Calculations on an Al substitutional on Si in CGe₃Si₄ (P4̄3m, #215) (x_Al = 25%) with GGA-PBE yield a DOS within ~0.4 eV of EF of 0.281 states/eV per atom.
With MACE-MPA-0 (machine-learned potential), we obtain for O₃Pd₄Se (I4̄2m, #121) a cell volume per atom of 14.9 Å3/atom.
With r2SCAN meta-GGA, we obtain for a neutral Mg vacancy (next to 2 Au and 10 Mg) in Mg5Au (R32) (24-atom cell) a mean outward displacement of first-shell atoms from the defect site of -0.046 Å and a maximum change in position of a host atom of 0.240 Å.
Calculations on a P substitutional on Te in a sheet of PtTe₂ (platinum ditelluride) (x_P = 4.17%) with PW91 yield a net spin magnetisation per cell of 0.996 μ_B and a largest on-site spin moment of 0.157 μ_B.
Calculations on a neutral O vacancy in SiO2 (P3121) (27-atom cell, Si-rich) with PET-OMat-S (machine-learned potential) yield an E_form of 1.12 eV.
Calculations on Si substituting for Al (next to 4 As) in Al5P3As2 (I-4m2) (1 in 25) with r2SCAN+D3(BJ) yield a substitutional energy of 2.00 eV.
Calculations on GeSi5 (C2/m) with GGA-PBE yield a cell volume per atom of 20.9 Å3/atom.
With r2SCAN meta-GGA, we obtain for an As substitutional on C (next to 4 Si) in C₂GeSi (P4̄m2, #115) (1/16 substitution) a substitutional energy of 3.50 eV.
Calculations on Al₃N₈Nb₃ (P6̄, #174) with HSE06@PBE yield a calculated energy band gap of 1.98 eV.
Calculations on a neutral Li-on-Hg antisite defect in CsCl-type HgLi (32-atom host supercell, Hg-rich regime) with AM05 yield an E_form of 1.92 eV.
Calculations on the (11-20) surface of Hg2SSe (P3m1) (6.4 Å film) with HSEsol yield an EA of 4.25 eV.
With MACE-MPA-0 (machine-learned potential), we obtain for Se substituting for P (next to 3 Ba and 6 Li) in LiBaP (P31m) (1 in 9) a substitutional energy of -1.20 eV.
Calculations on a neutral Cu-on-Ta antisite in sulvanite-type Cu3TaSe4 (P-43m) (32-atom cell, from the pure elements) with MACE-MPA-0 (machine-learned potential) yield an E_form of 3.79 eV.
With SevenNet-0 (machine-learned potential), we obtain for the (100) surface of tetragonal rutile vanadium dioxide (d_slab = 4.6 Å) a surface energy per unit area of 0.65 J m⁻².
With r2SCAN meta-GGA, we obtain for the (111) surface of Cu₂O (cuprous oxide) (Pn3̄m, #224) (d_slab = 7.3 Å) (remark: doubtful) a geometric slab thickness excluding atomic radii of 6.143 Å.
With HSE06@PBE, we obtain for the (112̄0) surface of MgSSeZn (P3m1, #156) (d_slab = 10.1 Å) a calculated smallest valence-to-conduction band gap at the same k-point of 3.396 eV.